First-principles data

- trigonal NbTaCN in #156, under biaxial strain of -2.4% in the (0001) plane: PBE density of states within about 0.2 eV of the Fermi level 0.554 states/eV per atom, energy relative to the unstrained cell 11.79 meV/atom, mean in-plane stress, positive in tension -6.372 GPa
- GaAlBi2 in P3m1: r2SCAN density 6.642 g/cm³, mean distance to the nearest neighbour 2.751 Å, lattice constant a 4.483 Å, lattice constant c 7.392 Å, mean distance from the Bi site to its 4 nearest neighbours 2.754 Å
- orthorhombic LiCo2Ga3O8 (lithium cobalt gallium oxide) in #53: PBE+U largest spin moment on one atom 0.000 μB
- monoclinic MgCdW2O8 (magnesium cadmium tungsten oxide) in #3, in the MgZnW2O8 lattice: PBEsol mean distance to the nearest neighbour 1.875 Å, mean distance from the Cd site to its 6 nearest neighbours 2.187 Å
- antiperovskite MgCNi3: SevenNet-l3i5 (machine-learned potential) volume 11.1 Å³/atom
- trigonal HgZnSe2 (mercury zinc selenide) in #156, P3m1 site ordering, fraction of unlike pairs = 38%: PBEsol volume 25.6 Å³/atom
- monoclinic BeCd2ZnSe4 (beryllium cadmium zinc selenide) in #6: PBE mean electron mass 0.11 m_e
- BaHoFe4O7 in P21: PBE+U lattice constant a 6.348 Å, lattice constant b 9.224 Å, lattice constant c 6.366 Å, β of the conventional cell 91.30 °